We ran r2SCAN-D4/SMD//B3LYP-D4 on the cleavage of the Ge–Ge bond in GeH2(GeH3)-GeH3 (Ge cluster model) by H3PO4 in aqueous solution (explicit solvation by 3 extra waters, 1 molar etchant, direct channel, not via an adduct) (remark: this method missed its lab check; in ωB97M-V/SMD it lies below a neighboring minimum, so is no barrier from that side) and found that its Gibbs free energy of the second transition state (H transfer) relative to the separated reactants at 25 °C is 142.0 kJ/mol.
When HfCl4 adsorbed on a full inhibitor layer of benzenethiol (bound by PhSH + OH* → C6H5S* + H2O; 4.2 per nm²), less one molecule per cell, on amorphous HfO2 with 6.7 OH per 100 Å² of surface (1.19 nm² periodic slab model) is calculated with transition-state theory on r2SCAN+rVV10 (remark: not checked against measurements; one patch of a glass that a learned potential made; with estimated vibrations), the Arrhenius activation energy for molecular desorption (250 °C) is 1.23 eV, the log10(A_des / s⁻¹) for molecular desorption at 250 °C is 18.6, the log10 k_des (k_des in s⁻¹) for desorption of the intact molecule at 150 °C is 3.9, the log10 k_des (k_des in s⁻¹) for desorption of the intact molecule at 250 °C is 6.7 and the log10 k_des (k_des in s⁻¹) for desorption of the intact molecule at 350 °C is 8.6.
When MoO2Br2 adsorbed on a full inhibitor layer of acetic acid (bound by AcOH + OH* → C2H3O2* + H2O; 3.4 per nm²), less one molecule per cell, on amorphous SiO2 with 4.1 OH per 100 Å² of surface (1.45 nm² periodic slab model) is calculated with ωB97M-V//r2SCAN+rVV10 (remark: not checked against measurements; one patch of a glass that a learned potential made; the slab has a lower form), the energy change on adsorption of the intact molecule (negative if bound) is -0.89 eV.
When the decomposition of surface-bound Al(CH3)Br to surface-bound Al(CH3) and bromine adatom on Mo(111) is calculated with RPBE//rev-vdW-DF2 (remark: this method puts whole depositions too far uphill), the ΔEr (each adsorbed species calculated separately) is -0.29 eV.
We ran optB88-vdW//r2SCAN+rVV10 on the reaction GaMe3 → GaMe2* + Me* (GaMe3 = trimethylgallium) on amorphous Al2O3 with 7.2 OH per 100 Å² of surface (1.11 nm² periodic slab model) (remark: r2SCAN+rVV10 missed its lab check on barriers; one patch of a glass that a learned potential made; other bonds change too; the slab has a lower form) and found that its ETS − E(separated reactants) is 0.38 eV.
We ran ωB97M-V//ωB97X-D3(BJ) on electron ionization of gaseous ZrF2(OH) with neutral loss of ZrF2 to leave OH⁺ and 2 free electrons (remark: not checked against measurements; a ground state's spin is unsure) and found that its minimum energy thermochemically required for the reaction at 0 K is 18.73 eV.
We ran r²SCAN on monoclinic (P21/c) Hf0.5Zr0.5O2 with Al on 12.5% of the cation sites and F on 6.25% of the anion sites (stress-free, one quasi-random Hf14Zr14Al4O60F4 cell) (remark: not checked against measurements; a more distorted form of the stress-free polar phase is lower) and found that its relative energy with respect to the ferroelectric Pca2_1 phase is -57.4 meV per formula unit.
We ran r2SCAN+rVV10 on HfO2:Al (Pca2₁, 6.25% cation-site substitution, 1.56% of O sites vacant for charge balance) (biaxially strained (-1%) (001) film, single Hf30Al2O63 SQS, coherent polarization reversal, O-crossing path through Pbcm (cation planes traversed)) (remark: not checked against measurements) and found that its polarisation switching barrier is 149.1 meV per formula unit, its ΔE between final and initial polarization states, E_final − E_initial, with dopants kept on their original sites is 14.5 meV per formula unit and its spontaneous polarisation along c, taken as half the switched charge is 71.2 μC/cm².
We ran LC-ωPBE-D3(BJ)/SMD//B3LYP-D4 on the aqueous cleavage of the Ge-Ge bond of GeH2(OH)-GeH3 (a cluster model of germanium) by water (3 further explicit waters, in pure water, direct path with no adduct) (remark: this method missed its lab check) and found that its Gibbs energy change ΔG for forming the prereaction complex from the separated reactants at 25 °C is 16.2 kJ/mol, its relative Gibbs free energy of transition state 1 at 25 °C (Ge–O bond making, Ge–Ge bond breaking and H transfer, separated reactants = 0) is 160.1 kJ/mol, its G_rel of the intermediate after bond scission and attachment of a new group to the center (25 °C, reference: separated reactants) is 148.7 kJ/mol and its free energy of the product complex with respect to the isolated reactants at 25 °C is 10.1 kJ/mol.
When a Hf atom (bonded to 4 O) of gaseous tetraethoxohafnium (Hf(OEt)4) (isolated molecule) is calculated with RPBE ΔSCF on r2SCAN+rVV10 geometries (remark: its lab check passed, but lacked some of these elements; its calibration, in a metal, may not carry over; less sure for a transition metal in a compound), the vacuum-referenced Hf 4f7/2 core-level binding energy calibrated against one experimental peak is 21.07 eV.
When β-Ga2O3 (C2/m) with Sb on 8.33% of the Ga sites (3.2×10²¹ cm⁻³) (periodic array of neutral dopants, site beside 6 O, at the undoped r2SCAN lattice, site symmetry m, no spin-orbit coupling) is calculated with HSE06 on r2SCAN geometries (remark: not checked against measurements; one dopant per cell can't show mixed charge states), the ratio of free-carrier concentration in the host bands to dopant concentration is 0.00.
We ran one-shot HSE06 on r2SCAN+rVV10 orbitals and geometries on an unsupported w-ZnO(0001) film (P6_3mc, 6 cation layers) (2×2 supercell, 2 F⁻ adsorbed on the positive surface and as many H⁺ on the negative surface per 36 Å² cell) (remark: not checked against measurements; sensitive to the arrangement of H; the k-mesh can miss a band edge) and found that its electron affinity (EA) based on the bulk conduction band edge, on the face with positive polarisation charge is 5.41 eV and its electron affinity of the P− face measured from the bulk EC is 3.32 eV.
When a defect pair of a Si vacancy and interstitial H in 4H-silicon carbide (polytype: 4H, site: Si (k), charge: -2, electron spin: 1/2, defect point group: ~C1) is calculated with PBEsol on HSE06 geometries, the summed spin population Σρ(C) is 0.90 electrons, the summed spin population Σρ(H) is 0.02 electrons and the summed spin population Σρ(Si) is 0.08 electrons.
We ran r²SCAN on an O atom (bonded to 2 In and 1 Ga; 3.87 Å from the defect) at interstitial H (charge +1; as a hydroxyl; nearest metals Ga at 2.4 Å, Ga at 2.5 Å, In at 2.5 Å, In at 2.6 Å and Zn at 3.3 Å) in amorphous InGaZnO4 (remark: such values missed their lab check; a learned potential made the glass) and found that its ¹⁷O quadrupole coupling C_Q (eQV_zz/h) is -4.15 MHz and its η (EFG) is 0.87.
When the ligand transfer F* + Si(CH3)4 → CH3* + SiF(CH3)3, which hands CH3 to a top In atom (originally bonded to 3 O and 3 F) on fluorinated (111)-oriented slab of bixbyite In2O3 with 3.4 × 10¹⁴ fluorine atoms per cm² (in-plane supercell area: 1.78 nm2) is calculated with rev-vdW-DF2//r2SCAN+rVV10 (remark: r2SCAN+rVV10 missed its lab check on barriers), the energy barrier from the adsorbed state is 1.57 eV, the transition-state energy vs. reactants at infinite separation is 1.28 eV, the reverse barrier from the adsorbed products is 1.49 eV and the overall energy barrier, desorption included (largest energy rise from any state to any later state) is 1.57 eV.
We ran HSE06 on r2SCAN geometries on an O atom (bonded to 1 Ga and 2 Zn at 1.92 to 2.06 Å) in amorphous 1:3:2 indium-gallium-zinc oxide (melt-quench model no. 7, without defects) (remark: such values missed their lab check; a learned potential made the glass) and found that its ¹⁷O quadrupole coupling C_Q (eQV_zz/h) is 3.68 MHz.
When Li2PtH2 (Immm) (r2SCAN structure, axes a < b < c) is calculated with r²SCAN, the areal ballistic conductance for transport normal to the (001) plane is 0.0615 ×10¹⁵ S/m², the areal ballistic conductance for transport normal to the (100) plane is 0.360 ×10¹⁵ S/m², the areal ballistic conductance for transport normal to the (010) plane is 0.268 ×10¹⁵ S/m², the areal ballistic conductance for transport normal to the (110) plane is 0.369 ×10¹⁵ S/m², the areal ballistic conductance for transport normal to the (101) plane is 0.345 ×10¹⁵ S/m² and the areal ballistic conductance for transport normal to the (011) plane is 0.255 ×10¹⁵ S/m².
When gaseous B(SiCl3)Cl2 (name: dichloro(trichlorosilyl)borane) is calculated with r2SCAN-D4//ωB97X-D3(BJ) (remark: not checked against measurements), the vertical IE is 10.17 eV, the ionization energy (adiabatic) is 9.59 eV, the EA_v is 1.20 eV, the EA_adiab is 1.73 eV and the vertical detachment energy (VDE) of the anion is 2.17 eV.
When an O atom (bonded to 3 In and 1 Zn at 2.05 to 2.26 Å) in amorphous 1:2:1 indium-gallium-zinc oxide (melt-quench model no. 3, without defects) is calculated with r2SCAN with semicore states (remark: such values missed their lab check; a learned potential made the glass), the ¹⁷O quadrupole coupling C_Q (eQV_zz/h) is -2.68 MHz.
When Si0.5Ge0.5(100)-(2×1), with one H on each dimer atom, after replacing 4.9 H per nm² by Br (1.23 nm² cell) is calculated with r2SCAN+rVV10 (remark: from a provisional projection; one random arrangement of the alloy), the ICOHP before modification, averaged over the intact back bonds to the Ge and Si neighbors of surface Si that goes on to bind 1 added Br is -5.32 eV and the ICOHP_avg of unbroken back bonds to Ge and Si (modified surface, surface Si bonded to 1 added Br) is -5.27 eV.
We ran RPBE on rescaled rev-vdW-DF2 geometries on O substituting for one Al atom in the outermost atomic layer of Al-terminated θ-CuAl2(001) (O moves off-site on relaxation) (remark: the same calculation in rev-vdW-DF2 missed its lab check on pure metals; metastable, as the impurity lies lower away from the site) and found that its reaction energy for substituting O for Al, consuming H2O(g) and releasing H2(g) and Al(s) is -0.39 eV and its energy change on moving the impurity to this site from an equivalent site 4.7 Å below the surface is -0.28 eV.
When Al(Me-amd)(CH3)2 adsorbed on Ru(10-15) (Me-amd: N,N'-dimethylacetamidinate) is calculated with detailed balance with unit sticking on optB88-vdW//rev-vdW-DF2 (remark: the same calculation in rev-vdW-DF2 missed its lab check on binding energies; some starts fell apart, so it may be short-lived), the log10(k_des/s⁻¹) at 200 °C is -9.7, the log10(k_des/s⁻¹) at 300 °C is -4.3 and the log10(k_des/s⁻¹) at 400 °C is -0.5.
We ran RPBE on a 3-atom Mo cluster on bare NiAl(110) (unreacted with the surface) (remark: the same calculation in r2SCAN+rVV10 missed its lab check; rests on an intact structure that is metastable against reacting with the surface) and found that its energy of the heaped or upright form less the flat-lying form is 1.88 eV.
When an isolated H⁰–Br⁰ atom pair (most stable electronic state found, E = 0 for the dissociated atoms) is calculated with scalar-relativistic CCSD(T) (remark: not checked against measurements), the interatomic potential at 1.2 Å is -3.143 eV.